Simulation summary

compound; space group; system; functional; remark; result
Mo₃Al intermetallic; Pm3̄n, no. 223; exchange of a host Mo atom with a neighboring Mo vacancy, jump distance 3.03 Å, fractional displacement (-0.25, 0.5, -0.25); r²SCAN; not checked against measurements; energy barrier E_b 3.50 eV
gaseous GaCl(NMe3); -; name: chloro(trimethylamine)gallium; CCSD(T)//ωB97X-D3(BJ); not checked against measurements; "vertical ionization potential 8.40 eV; AIE 7.68 eV"
reaction Ir(MeCp)(cod)* → Ir(cyclo[CCH2CH2CHCHCH2CH2CH])(MeCp)* + H* on Ir(211); -; cod: 1,5-cyclooctadiene; harmonic transition-state theory on r²SCAN+rVV10//rev-vdW-DF2; the same calculation in rev-vdW-DF2 missed its lab check on barriers; "log10 k_f(200 °C) in s⁻¹ 11.2; log10 k_f(300 °C) in s⁻¹ 11.5; log10 k_f(400 °C) in s⁻¹ 11.8; log10(k_rev/s⁻¹) at 300 °C, per site at unit coverages -4.8; log10 of the reactive uptake coefficient per gas-surface collision at T = 300 °C 0.0"
cyclo[C(CH2CH3)CH2CHCHCHCH] adsorbed on Ru(10-15); -; -; rev-vdW-DF2; -; "minimum adsorbate–surface H–Ru distance 1.96 Å; minimum adsorbate–surface C–Ru distance 2.16 Å; maximum C-C bond length within the adsorbate 1.52 Å"
clean Rh(111); -; "surface Rh atom (bonded to 9 Rh, and to Mo of the adsorbate; 0.1 Å below the adsorbate-free surface's top heavy atom) beside the adsorbed product of the step MoCl5 → MoCl4* + Cl*, at a coverage of 1.01/nm²"; r²SCAN on r²SCAN+rVV10 geometries; the product may have lower forms; "ground-state Bader charge of Rh -0.09 e; net Bader charge of the core-ionized rhodium atom, core-hole charge included -0.21 e"
Al₃Zr intermetallic; Pm3̄m, no. 221; random distribution of aluminum vacancies, concentration 8% on the aluminum sublattice, 5.8 per 100 sites overall; GGA-PBEsol; -; "root mean square deviation (RMSD) of atomic positions from the lattice sites 0.05 Å; largest principal strain against the perfect crystal at equal volume (in any cell, uncertain by up to 2 points) 0.2 %"
single Mo adatom on the Cu(100) surface whose outermost layer is one-quarter Ti; -; -; GGA-PBEsol; "the adatom is metastable, as it's lower once it enters or rearranges the surface; the added element's arrangement is assumed"; energy change on exchange with a surface atom -0.363 eV
indium gallium zinc oxide (InGaZnO₄); P2/m, no. 10; fluorine–hydrogen complex (Fᵢ–Hᵢ), Ga and Zn ordered in rows, charge 0, C1 symmetry, local vibrational mode: the 2nd highest of 6, a bend or wag of H across its bond to O; r²SCAN; -; "harmonic vibrational frequency 1054 1/cm; harmonic frequency calculated in the 84-atom host supercell with one k-point 1071 1/cm; harmonic vibrational frequency with ¹⁸O substituted for ¹⁶O at an O site 0.97 Å from the defect H atom 1051 1/cm"
gas-phase dissociation GeF4(SMe2) → GeF3(SMe2) + F; -; -; B2GP-PLYP-D3(BJ)//ωB97X-D3(BJ); not checked against measurements; BDE(0 K) 5.06 eV
the gas-phase ligand exchange IrF6 + AlI3 → IrF5I + AlFI2; -; -; ωB97X-D3(BJ); -; "distance between the Ir and F atoms of the reacting bond in the first reactant 1.83 Å; Ir-F Mayer BO (reacting bond, reactant 1) 0.96; Hirshfeld charge of Ir in the first reactant 0.87 e; r(Al-I) for the reacting bond of reactant 2 2.43 Å; Mayer bond order of the reacting Al-I bond in the second reactant 1.29; Hirshfeld charge on Al in the second reactant 0.35 e"
an isolated pair of neutral Kr and Cd atoms; -; lowest electronic state found, spin-unrestricted; scalar-relativistic ωB97M-V; unlike r2SCAN's; "N_α − N_β at R = 0.45 Å 2; N_α − N_β at R = 0.6 Å 0.00; N_α − N_β at R = 0.7 Å 0.00"
gas-phase dissociative ionization e⁻ + SiH2(NHtBu)2 → SiH(NHtBu)2 + H⁺ + 2 e⁻; -; -; ωB97M-V//ωB97X-D3(BJ); not checked against measurements; 0 K thermochemical threshold energy 17.48 eV
indium arsenide (InAs); -; antimony at the arsenic position, neutral charge state; r²SCAN + T-matrix and Boltzmann transport; "this method missed its lab check; the host's gap nearly or wholly closes in this functional"; "300 K lattice thermal conductivity at a defect density of 1E17 cm-3 24.2 W/m-K; lattice thermal conductivity at 300 K for a defect concentration of 1 × 10¹⁸ cm⁻³ 24.1 W/m-K; lattice thermal conductivity κ_l (300 K, 1e19 defects/cm³) 23.4 W/m-K; lattice thermal conductivity at 300 K for a defect concentration of 1 × 10²⁰ cm⁻³ 19.5 W/m-K; lattice thermal conductivity at 300 K for a defect concentration of 1 × 10²¹ cm⁻³ 11.9 W/m-K"
reaction C₂F₅CN(g) + e⁻ → CF₂CN⁺(g) + CF₃(g) + 2e⁻; -; parent molecule: pentafluoropropionitrile; B2GP-PLYP-D3(BJ)//ωB97X-D3(BJ); this method's mean absolute error is over its lab check's limit; 0 K thermochemical threshold energy 13.07 eV
clean Pt(111); -; one impact of a neutral 6.8 eV Xe atom, incidence angle 30° from the surface normal, impact parameters 1.11 and 1.77 Å to two top-layer Pt atoms, slab at 0 K, at peak force on the projectile; r²SCAN+rVV10 on r²SCAN geometries; "not checked against measurements; one trajectory, not a mean"; E_pot relative to the resting slab plus the isolated projectile 3.58 eV
clean W(110); -; "reaction Mo(NtBu)2(NMe2)2 → Mo(NtBu)2(NMe2)* + NMe2* (Mo(NtBu)2(NMe2)2 = bis(tert-butylimido)bis(dimethylamido)molybdenum) at a full inhibitor layer of acetylacetone (enol) (bound by Hacac → C5H7O2* + ½ H2; 2.7 per nm²), less one molecule per cell,, A = 1.48 nm², P = 10 Pa"; transition-state theory on r²SCAN+rVV10; "not checked against measurements; its electronic state is in doubt; with estimated vibrations"; "k_B T² d ln k/dT for the reaction from the adsorbed state at 250 °C 1.03 eV; log10(A / s⁻¹) for the reaction from the adsorbed state at 250 °C 13.1; log10 k_fwd (k_fwd in s⁻¹, adsorbed reactant) at 250 °C 3.1; log10(r_fwd / s⁻¹) per site at 250 °C, reverse reaction neglected -7.1"
pre-reaction complex of the gas-phase protolysis NbBr₅ + N₂H₄ → Nb(NH₂NH)Br₄ + HBr; -; 2S+1 = 1; ωB97M-V//ωB97X-D3(BJ); not checked against measurements; relative enthalpy at 298 K (vs. separated reactants) -116.3 kJ mol⁻¹
Co; P6₃/mmc, no. 194; (0001) cleavage through a layer of substitutional Cd on Co sites, 4.78 Cd atoms/nm² (1 per 4 primitive surface cells), charge-neutral supercell, cleaved between atomic layers 1.98 Å apart; RPBE on rescaled PBEsol geometries; not checked against measurements; "change in work of separation per Cd solute atom vs. the undoped crystal, without surface relaxation -1.07 eV; ideal cleavage strength (rigid separation, estimated at the opening where the PBEsol stress peaks) 23.7 GPa; relative shift of the maximum traction from the pure-crystal value, estimated at the opening of maximum traction in PBEsol -18.1 %"
gallium arsenide (GaAs); -; nitrogen–vacancy complex (N_As–V_As), charge 0, spin 1/2, about C1 symmetry, nucleus: N with 4 Ga at 2.04 to 2.07 Å, part of the defect, 2.07 Å from the atom with the most spin; DD-PBE0 on HSE06 geometries; this charge is never the stable one; "¹⁴N Fermi contact hyperfine constant 36.1 MHz; axial part b of the ¹⁴N hyperfine interaction (A∥ = a_iso + 2b) 3.03 MHz; ¹⁴N quadrupole coupling constant e²qQ/h -0.49 MHz; spin density integrated over the atom's Voronoi cell 0.075 electrons"
the gas-phase dissociation AsOF2 → AsOF + F; -; -; ωB97M-V//ωB97X-D3(BJ); not checked against measurements; BDE(0 K) 2.43 eV
gas-phase dipolar dissociation e⁻ + ZrF₄(NH₃) → ZrF₄⁻ + NH₃⁺ + e⁻; -; -; r²SCAN-D4//ωB97X-D3(BJ); not checked against measurements; 0 K thermochemical threshold energy 10.29 eV
bare Mo(110); -; "surface Mo atom (bonded to 10 Mo, and to 2 C and Ru of the adsorbate; 0.1 Å below the adsorbate-free surface's top heavy atom) beside intact adsorbed tricarbonyl(1,3-cyclohexadiene)ruthenium, coverage 0.89 per nm²"; RPBE ΔSCF on r²SCAN+rVV10 geometries; its lab check passed, but had no case like this; "Mo 3d5/2 XPS peak position on a Fermi-referenced binding-energy scale calibrated with one measured line 227.48 eV; Mo 3d5/2 binding energy shift relative to the substrate peak -0.42 eV"
one Sn atom on free-standing monolayer h-BN with a six-atom hole (one ring); -; -; HSE06+rVV10 on r²SCAN+rVV10 geometries; the same calculation in r2SCAN+rVV10 missed its lab check; "adsorption energy at the most stable site, relative to the isolated atom (positive = bound) 5.69 eV; energy at the penetration transition state, referenced to the free atom -5.71 eV; most favourable site energy, adatom on the perfect sheet taken as zero -5.15 eV; saddle-point energy for permeation through the sheet, relative to an adatom on the pristine sheet -5.17 eV"
F in place of one Si atom in the top plane of the Si-terminated IrSi(011) surface; -; axes b < a < c, F relaxes off the site; rev-vdW-DF2; "this method missed its lab check on pure metals; metastable, as a structure with a displaced host atom lies lower"; "substitutional formation energy E_f (μ_F from gaseous HF minus 1/2 H₂, μ_Si from bulk solid Si) 2.45 eV; E_seg (vs. equivalent site 4.5 Å deep, negative when this site is preferred) -1.92 eV"